First-principles data

DFT-LDA gives PdAuIn2 (space group Fm-3m) a lowest ω_opt(Γ) (< 0 if imaginary) of 78.57 cm^-1. GGA-PBEsol predicts that SnPbSi (space group P3m1, no. 156) has a lowest ω_opt(Γ) (< 0 if imaginary) of 23.13 cm^-1. MACE-MPA-0 (machine-learned potential) gives K3ClBr2 (space group P-3m1, no. 164) a lowest ω_opt(Γ) (< 0 if imaginary) of 51.90 cm^-1. HSE gives Ba2Au3 (space group R-3m) a lowest ω_opt(Γ) (< 0 if imaginary) of 38.84 cm^-1. r²SCAN predicts that cesium hydrosulfide (CsHS) (space group P2_1/m, no. 11) has a lowest ω_opt(Γ) (< 0 if imaginary) of 21.83 cm^-1, an ε∞ (isotropic average) of 2.688 and a directionally averaged long-wavelength refractive index of 1.640. r²SCAN+rVV10 gives HfZrTiTe6 (space group P3m1) a lowest ω_opt(Γ) (< 0 if imaginary) of 20.00 cm^-1. r²SCAN gives ordered BeZnS0.5Te1.5 (space group P-4m2, no. 115) a lowest ω_opt(Γ) (< 0 if imaginary) of 50.62 cm^-1, an ε∞ (isotropic average) of 6.997 and a directionally averaged long-wavelength refractive index of 2.645. r²SCAN predicts that cobalt monoboride (CoB) (space group P-6m2, no. 187) (cell parameters taken from RuB) has a lowest ω_opt(Γ) (< 0 if imaginary) of 330.5 cm^-1. Stillinger-Weber (force field) gives ordered CdS0.4Se0.2Te0.4 (space group R3m, no. 160) a lowest ω_opt(Γ) (< 0 if imaginary) of 37.36 cm^-1. PBEsol+D3 gives RbCsTe (space group P4/nmm, no. 129) a lowest ω_opt(Γ) (< 0 if imaginary) of 26.32 cm^-1. PET-MAD-S 1.6+D3(BJ) (machine-learned potential) gives In3Se2SF3 (space group R32, no. 155) a lowest ω_opt(Γ) (< 0 if imaginary) of -125.8 cm^-1. MACE-MPA-0 (machine-learned potential) predicts that Nb2CSb MAX phase (space group P63/mmc) has a lowest ω_opt(Γ) (< 0 if imaginary) of 68.99 cm^-1. PET-OMat-S (machine-learned potential) gives ZrTa5C6 (space group P-3m1, no. 164) a lowest ω_opt(Γ) (< 0 if imaginary) of 71.61 cm^-1. r²SCAN gives Tl2H2I3Br (space group Fmm2) a lowest ω_opt(Γ) (< 0 if imaginary) of 19.28 cm^-1. MACE-MPA-0 (machine-learned potential) predicts that Ca2PdH4 (space group I4/mmm, no. 139) has a lowest ω_opt(Γ) (< 0 if imaginary) of 113.2 cm^-1. HSE gives ZrWMo2Si8 (space group P4/mmm, no. 123) a lowest ω_opt(Γ) (< 0 if imaginary) of 104.1 cm^-1. GGA-PBEsol predicts that chalcopyrite silver indium sulfide has a lowest ω_opt(Γ) (< 0 if imaginary) of 33.56 cm^-1. GGA-PBEsol gives LaLuCN2O2 (space group P3m1, no. 156) a lowest ω_opt(Γ) (< 0 if imaginary) of 91.26 cm^-1, an ε∞ (isotropic average) of 4.308, a directionally averaged long-wavelength refractive index of 2.075 and a refractive index difference ne − no of 0.338. HSE gives Ir3Rh (space group Pm-3m, no. 221) a lowest ω_opt(Γ) (< 0 if imaginary) of 144.4 cm^-1. GGA-PBEsol gives Ni3InN (space group Pm-3m) a lowest ω_opt(Γ) (< 0 if imaginary) of 117.8 cm^-1. GGA-PBEsol predicts that yttrium pentaphosphide (YP5) (space group P2_1/m, no. 11) (-0.8% uniaxial deformation along [010]) has a lowest ω_opt(Γ) (< 0 if imaginary) of 105.7 cm^-1. GGA-PBEsol gives ordered In0.75Al0.25P0.75As0.25 (space group R3m, no. 160) (cell parameters taken from In3AlP3Sb) a lowest ω_opt(Γ) (< 0 if imaginary) of 64.06 cm^-1. rVV10 predicts that Mg2Al2S3Te2 (space group P-3m1) (-0.8% biaxial strain in the (0001) plane) has a lowest ω_opt(Γ) (< 0 if imaginary) of 31.41 cm^-1. r²SCAN+D3(BJ) predicts that Sc2SnSi3O11 (space group P1, no. 1) (cell parameters taken from Al2SnSi3O11) has a lowest ω_opt(Γ) (< 0 if imaginary) of 71.39 cm^-1. MACE-MPA-0 (machine-learned potential) gives La2CaAl (space group P4mm, no. 99) a lowest ω_opt(Γ) (< 0 if imaginary) of 56.23 cm^-1. PET-MAD-S 1.6 (machine-learned potential) predicts that SrMgAg2In2 (space group P-3m1, no. 164) (+4.5% shear, axes [1-100] and [0001]) has a lowest ω_opt(Γ) (< 0 if imaginary) of 44.72 cm^-1. GGA-PBEsol predicts that Pb5GeTe6 (space group C2/m, no. 12) has a lowest ω_opt(Γ) (< 0 if imaginary) of -29.82 cm^-1. GGA-PBEsol gives La4O (space group Pm-3m) (-1.6% biaxial strain in the (110) plane) a lowest ω_opt(Γ) (< 0 if imaginary) of 76.54 cm^-1. GGA-PBEsol predicts that cesium tellurate (Cs2TeO4) (space group I-42m, no. 121) has a lowest ω_opt(Γ) (< 0 if imaginary) of 34.35 cm^-1, an ε∞ (isotropic average) of 2.196, a directionally averaged long-wavelength refractive index of 1.482 and a refractive index difference ne − no of -0.011. PET-OMAD-S (machine-learned potential) gives stannite Cu2ZnSiS4 (space group I-42m) a lowest ω_opt(Γ) (< 0 if imaginary) of 82.80 cm^-1, a directionally averaged lattice thermal conductivity κL at room temperature of 8.866 W m⁻¹ K⁻¹, a lattice contribution to the thermal conductivity normal to the c axis at room temperature of 8.945 W m⁻¹ K⁻¹, a lattice thermal conductivity κL along c at room temperature of 8.706 W m⁻¹ K⁻¹ and a Tr(κL)/3 at room temperature with zero isotopic mass variance of 8.978 W m⁻¹ K⁻¹. GGA-PBEsol predicts that MgSc2In (space group P4/mmm, no. 123) has a lowest ω_opt(Γ) (< 0 if imaginary) of 136.9 cm^-1. GGA-PBEsol gives D019 WCo3 (space group P63/mmc) (-3% biaxial strain in the (0001) plane, other dimensions held) a lowest ω_opt(Γ) (< 0 if imaginary) of 122.3 cm^-1.